Simulation summary

According to LDA, Hf2CaBaO6 in Pm has a harmonic average of the effective mass of holes over crystal directions of 1.661 m₀.
At the GGA-PBE level, ordered AlAs0.75P0.25 in P-43m shows a harmonic average of the effective mass of holes over crystal directions of 0.251 m₀, a G_VRH of 41.65 GPa, a Hill Young's modulus EH of 104.5 GPa, a C11 of 109.2 GPa and a C12 of 51.69 GPa.
According to PBE+D3(BJ), AuScI4 in C2/m has a harmonic average of the effective mass of holes over crystal directions of 0.590 m₀.
According to GGA-PBEsol, CsPbI3 in P4/mbm has a harmonic average of the effective mass of holes over crystal directions of 0.189 m₀.
At the GGA-PBE level, ordered AlP0.5As0.5 in R3m shows a harmonic average of the effective mass of holes over crystal directions of 0.277 m₀, a G_VRH of 43.33 GPa, a Hill Young's modulus EH of 108.9 GPa, a C11 of 140.4 GPa and a C12 of 46.06 GPa.
At the WC level, natroxalate (NaCO2) (uniaxial strain ε = -1% along [010]) (remark: doubtful) shows a harmonic average of the effective mass of holes over crystal directions of 5.715 m₀.
According to GGA-PBE, Cu2LuLaO4 in C2/m has a harmonic average of the effective mass of holes over crystal directions of 2.304 m₀.
According to GGA-PBEsol, a freestanding sheet of Sn3GeSSe7 has a harmonic average of the effective mass of holes over crystal directions of 0.341 m₀.
At the r²SCAN level, AlInO3 in Imma shows a harmonic average of the effective mass of holes over crystal directions of 1.516 m₀.
According to GFN1-xTB (tight binding), Mo3WS2Se6 in Cm (biaxially strained by -4.5% in the (100) plane) (remark: doubtful: it relaxed to a cell whose proportions differ from the given one's by over 8%) has a harmonic average of the effective mass of holes over crystal directions of 1.089 m₀, a strain energy of 44.84 meV per atom and an average in-plane stress (σxx + σyy)/2 (tensile > 0) of -8.990 GPa.
According to LAK, YGaAl2N4 in Cm has a harmonic average of the effective mass of holes over crystal directions of 1.712 m₀.
According to GGA-PBE, ScAsSe2Te in R3m (remark: doubtful: the gap is so narrow that the bands may be inverted) has a harmonic average of the effective mass of holes over crystal directions of 0.126 m₀.
According to GLLB-SC, GeSiN2O in Cm (uniaxial strain ε = -1.5% along [100]) (remark: doubtful) has a harmonic average of the effective mass of holes over crystal directions of 3.057 m₀.
According to LDA, FeKSe2 in C2/c (+1.5% (001) biaxial strain, out-of-plane dimension fixed) has a harmonic average of the effective mass of holes over crystal directions of 0.950 m₀ and a largest local magnetic moment (spin contribution) of 2.967 μ_B. Experimentally, unstrained FeKSe2 (C2/c) has an ordered moment of 3 μB (for Fe, moment perpendicular to chain).
According to GGA-PBE, SnAl2SrO6 in R32 (remark: doubtful) has a harmonic average of the effective mass of holes over crystal directions of 2.288 m₀.
At the revTPSS level, Zn2Cd4S3Se3 in P3m1 shows a harmonic average of the effective mass of holes over crystal directions of 0.328 m₀.